Calculated properties

* tetragonal MnLaGe (space group P4/nmm), Ga(Ge) defect, 1-in-8 replacement: r²SCAN+rVV10 (remark: doubtful: it includes the strain energy of another functional's geometry) substitutional energy 0.60 eV
* tetragonal Na2K2SeTe (space group P4mm), Rb(Na) defect, 1-in-8 replacement: hybrid DFT (HSE06) lattice constant a 4.977 angstrom, c-axis lattice parameter 8.144 angstrom, mean dopant–neighbour distance over the 4 closest atoms 3.269 angstrom, atomic volume change ΔΩ/Ω_0 4.669 %
* tetragonal Pt4Rh4V (space group I4/mmm), (110)-oriented surface, 11.5 Å slab: HISS theoretical band gap 0.00 eV
* tetragonal MoWNbTa (space group P4mm), (110)-oriented surface, 6.8 Å slab: MACE-MPA-0 (machine-learned potential) specific surface energy 2.77 J/m2
* Ag2S3 (space group Fdd2), (010) surface, 12.3 Å film: HISS theoretical band gap 2.87 eV
* monoclinic LuYS2Te (space group C2): DFT-PBEsol (remark: doubtful: it relaxed to a cell whose proportions differ from the given one's by over 8%) G_Hill 25.32 GPa, modulus of elasticity (Hill average) 65.08 GPa, mixing energy relative to Lu2S2Te and Y2S2Te in the Immm structure 1.903 meV atom⁻¹, Hill-averaged Poisson ratio 0.285, speed of sound (longitudinal, polycrystalline) 3.961 km/s, transverse elastic wave velocity in the polycrystal 2.172 km/s
* HfTiPd4Al2 (space group P-6m2), (11-20) surface, 8.4 Å film: PET-MAD-S 1.6 (machine-learned potential) specific surface energy 1.92 J/m2
* tetragonal SnGa4Zn3Ca2 (space group P-4m2), Sn(Ca) (q = 0) defect, 30-site supercell, all Δμ = 0 relative to the elemental phases: DFT-PBEsol E_f 2.23 eV
* orthorhombic ReMoS4 (space group Pmmn): r²SCAN+D3(BJ) theoretical band gap 0.00 eV
* orthorhombic Zn3Sr4Ge (space group Pmm2), Vac(Zn) (q = 0) defect (site 1 of 3), 32 atoms/cell: DFT (r2SCAN) density of electronic states g(E) within roughly 0.4 eV on either side of the Fermi level 0.680 states/eV per atom
* SmScGe (space group I4/mmm): MACE-MPA-0 (machine-learned potential) elastic stiffness coefficient c44 32.62 GPa, Hill-averaged Poisson ratio 0.234, speed of sound (longitudinal, polycrystalline) 4.244 km/s, transverse elastic wave velocity in the polycrystal 2.501 km/s, θ_D from elastic constants 285.1 K
* rhombohedral Bi8Te3 (space group R-3m): GFN1-xTB (tight binding) elastic stiffness coefficient c44 64.60 GPa, Hill-averaged Poisson ratio 0.315
* monoclinic Cr2MnAg2S6 (space group C2/m), (010)-oriented surface, 5.1 Å slab: DFT (LDA) work function φ 5.20 eV
* tetragonal FeLa2BaS5 (space group I4/mcm), Vac(La) (q = 0) defect, 36-site supercell, all Δμ = 0 relative to the elemental phases: DFT (r2SCAN) E_f 5.55 eV
* trigonal Al2MgSrSi2 (space group P-3m1): WC (remark: doubtful: it includes the strain energy of another functional's geometry) formation energy -0.24 eV per atom
* PrAlH6 (space group R-3m), (11-20) surface, 12.6 Å film: MACE-MPA-0 (machine-learned potential) specific surface energy 0.39 J/m2
* rhombohedral BiCaBaBr (space group R-3m), (10-11)-oriented surface, 13.5 Å slab: r²SCAN+rVV10 E_vac − E_CBM 1.77 eV
* hexagonal scandium monosulfide (space group P63/mmc): r²SCAN+rVV10 density of electronic states g(E) within roughly 0.4 eV on either side of the Fermi level 0.398 states/eV per atom
* tetragonal Pt2Sc2Mg (space group P4/mbm), (100)-oriented surface, 3.7 Å slab: TM density of electronic states g(E) within roughly 0.2 eV on either side of the Fermi level 0.829 states/eV per atom
* tetragonal Ir6TaZr (space group P4/mmm), Vac(Ta) (q = 0) defect, 32 atoms/cell: hybrid DFT (HSE06) density of electronic states g(E) within roughly 0.4 eV on either side of the Fermi level 0.530 states/eV per atom
* monoclinic TiWZr2Te8 (space group C2/m): optB86b-vdW density of electronic states g(E) within roughly 0.4 eV on either side of the Fermi level 0.596 states/eV per atom
* rhombohedral Bi2CaLi2Na2 (space group R-3m), (11-20)-oriented surface, 9.9 Å slab: HSE12 theoretical lowest direct bandgap 1.184 eV
* platinum disulfide, Fe(Pt) defect in a sheet, dopant: Fe, 8.33%: hybrid DFT (HSE06) (remark: doubtful) ionization potential (IP) 6.92 eV
* tetragonal PtRh (space group P4/nmm), (001)-oriented surface, 7.7 Å slab: r²SCAN+SOC theoretical band gap 0.00 eV